DFT results

With GGA-PBEsol, we obtain for PbLaFe2O6 [R32, #155] a formation energy of -1.90 eV/atom.

With GGA-PBEsol, we obtain for paraelectric hexagonal YGaO3 a formation energy of -2.84 eV/atom.

Calculations on EuYbMg4Bi4 [C2/m] with GGA-PBEsol yield a formation energy of -0.59 eV/atom.

With rev-vdW-DF2, we obtain for Nb2ZrTi2N5 [Cm, #8] (remark: doubtful: it includes the strain energy of another functional's geometry) a formation energy of -1.63 eV/atom.

Calculations on Ge6SiC5 [Cm, #8] with r2SCAN meta-GGA yield a formation energy of 0.71 eV/atom.

Calculations on CaCu5-type LaCu5 [P6/mmm] with GGA-PBEsol yield a formation energy of -0.13 eV/atom. Experiment gives it a formation enthalpy of -75.7 kJ/mol (298 K).

With GGA-PBE, we obtain for Mg2ZrSnS6 [R3] a formation energy of -1.10 eV/atom.

With DFT-LDA, we obtain for MoReTe4 [P-6m2, #187] (remark: doubtful: it includes the strain energy of another functional's geometry) a formation energy of 0.06 eV/atom.

With r2SCAN meta-GGA, we obtain for Sc2YGaSiO8 [Cm, #8] (remark: doubtful: it includes the strain energy of another functional's geometry) a formation energy of -3.08 eV/atom.

With SevenNet-l3i5 (machine-learned potential), we obtain for Bi3Se4Br [C2/m, #12] a formation energy of -0.44 eV/atom.

With DFT-LDA, we obtain for AgCu2Sn [F-43m] a formation energy of 0.16 eV/atom.

Calculations on hexagonal gallium monotelluride with optB86b-vdW (remark: doubtful: it includes the strain energy of another functional's geometry) yield a formation energy of -0.32 eV/atom. Experimentally, GaTe (C2/m) has a formation enthalpy of -78 kJ/mol (298 K, calorimetry).

With GGA-PBE, we obtain for ordered Na0.25Cs0.75H [Pmmm, #47] a formation energy of -0.09 eV/atom.

With GGA-PBE, we obtain for Ru4GeSi [P-6] a formation energy of -0.12 eV/atom.

Calculations on Mo3Re7 [P3m1, #156] with SevenNet-l3i5 (machine-learned potential) yield a formation energy of 0.12 eV/atom.

With GGA-PBEsol, we obtain for Mn3Co3Si2 [P-4m2] a formation energy of -0.30 eV/atom.

Calculations on Mn6IrNiN2 [P4/mmm] with MACE-MPA-0 (machine-learned potential) yield a formation energy of -0.26 eV/atom.

Calculations on K2Au2I3Br3 [Fmm2] with GGA-PBE yield a formation energy of -0.84 eV/atom.

Calculations on In3P2As [P3m1] with PBE+D3(BJ) yield a formation energy of -0.20 eV/atom.

Calculations on YSc2AlN4 [I-4m2, #119] with PET-OMAD-S (machine-learned potential) yield a formation energy of -1.66 eV/atom.

With GGA-PBE, we obtain for LaSc2YO6 [R32, #155] a formation energy of -3.49 eV/atom.

Calculations on Li2ScVRh4 [R-3m] with GGA-PBE yield a formation energy of -0.49 eV/atom.

With PBEsol+D3(BJ), we obtain for 3R-copper indium oxide (remark: doubtful: it includes the strain energy of another functional's geometry) a formation energy of -1.13 eV/atom.

Calculations on K4BiAsCl12 [R-3m, #166] with MACE-MPA-0 (machine-learned potential) yield a formation energy of -1.41 eV/atom.

Calculations on AgBeAs [P63/mmc, #194] with GGA-PBEsol yield a formation energy of 0.17 eV/atom.

With SevenNet-l3i5 (machine-learned potential), we obtain for manganese disilicide [I4/mcm, #140] a formation energy of -0.35 eV/atom.

With GGA-PBE, we obtain for AuGaGeSe4 [I-4] a formation energy of -0.32 eV/atom.

With PBE+U, we obtain for FeCo2WO6 [P1, #1] a formation energy of -1.67 eV/atom.

With GGA-PBEsol, we obtain for Re3N2S3 [P-62m] a formation energy of 0.60 eV/atom.

With DFT-LDA, we obtain for AuGaS2 [P-3m1, #164] (remark: doubtful: it includes the strain energy of another functional's geometry) a formation energy of -0.17 eV/atom.

With PET-OMat-S (machine-learned potential), we obtain for IrCoNiSi6 [Imm2, #44] a formation energy of -0.44 eV/atom.

With MACE-MPA-0 (machine-learned potential), we obtain for TaCrP2 [P3m1, #156] a formation energy of -0.02 eV/atom.